* monoclinic AlScO₃ [No. 12]: rigid-ion Morse (force field) (remark: without LO-TO splitting) top zone-centre optical mode 838 1/cm
* orthorhombic VTaP₂ [No. 44]: GGA-PBEsol (remark: without LO-TO splitting) top zone-centre optical mode 408 1/cm
* rhombohedral InGaSbBi [No. 160]: GGA-PBEsol (remark: without LO-TO splitting) top zone-centre optical mode 194 1/cm
* tetragonal GaIn₂Sb₃ [No. 119]: GGA-PBE (remark: without LO-TO splitting) top zone-centre optical mode 192 1/cm
* trigonal CuCo₂ [No. 164]: MEAM (force field) (remark: without LO-TO splitting) top zone-centre optical mode 246 1/cm
* TiTaGe2Si2 [C2]: GGA-PBEsol (remark: without LO-TO splitting) top zone-centre optical mode 376 1/cm
* monoclinic Ta₂AgLiTe₆ [No. 12]: PET-OMAD-S (machine-learned potential) (remark: without LO-TO splitting) top zone-centre optical mode 437 1/cm
* orthorhombic Nb₃HfN₄ [No. 44]: PET-OMat-S (machine-learned potential) (remark: without LO-TO splitting) top zone-centre optical mode 642 1/cm
* monoclinic Zr₃Hf₃SiC₂N₃ [No. 8]: PET-OMAD-S (machine-learned potential) (remark: without LO-TO splitting) top zone-centre optical mode 577 1/cm
* HgZnSSe [R3m]: MACE-MPA-0 (machine-learned potential) (remark: without LO-TO splitting) top zone-centre optical mode 272 1/cm
* PtPdAuIn [Pmm2]: PET-MAD-S 1.6 (machine-learned potential) (remark: without LO-TO splitting) top zone-centre optical mode 166 1/cm
* trigonal AlInScN₃ [No. 156]: PET-OMAD-S (machine-learned potential) (remark: without LO-TO splitting) top zone-centre optical mode 664 1/cm
* tetragonal SnZnCo₂ [No. 123]: GGA-PBEsol (remark: without LO-TO splitting) top zone-centre optical mode 227 1/cm
* rhombohedral CdPb₄STe₄ [No. 160]: PET-OMat-S (machine-learned potential) (remark: without LO-TO splitting) top zone-centre optical mode 181 1/cm
* MnNiAlSi [F-43m]: MACE-MPA-0 (machine-learned potential) (remark: without LO-TO splitting) top zone-centre optical mode 311 1/cm
* cubic SnFe₃ [No. 225]: MACE-MPA-0 (machine-learned potential) (remark: without LO-TO splitting) top zone-centre optical mode 225 1/cm
* monoclinic Al₄GeO₈ [No. 12]: MACE-MPA-0 (machine-learned potential) (remark: without LO-TO splitting) top zone-centre optical mode 835 1/cm
* trigonal GaIn₂Te₂Se [No. 156]: SevenNet-l3i5 (machine-learned potential) (remark: without LO-TO splitting) top zone-centre optical mode 123 1/cm
* SnSi2N4 [P21/m]: GGA-PBEsol (remark: without LO-TO splitting) top zone-centre optical mode 1010 1/cm
* hexagonal Cu₂ScN₂Cl [No. 187]: GGA-PBEsol (remark: without LO-TO splitting) top zone-centre optical mode 409 1/cm
* rhombohedral CoPtOSe [No. 160]: CHGNet 0.3.0 (machine-learned potential) (remark: without LO-TO splitting) top zone-centre optical mode 548 1/cm
* orthorhombic PdCo₃ [No. 44]: SevenNet-l3i5 (machine-learned potential) (remark: without LO-TO splitting) top zone-centre optical mode 278 1/cm
* Mn2HgS3 [Imm2]: PET-OMat-S (machine-learned potential) (remark: without LO-TO splitting) top zone-centre optical mode 287 1/cm
* InGaS2 [R3m]: LDA (remark: without LO-TO splitting) top zone-centre optical mode 333 1/cm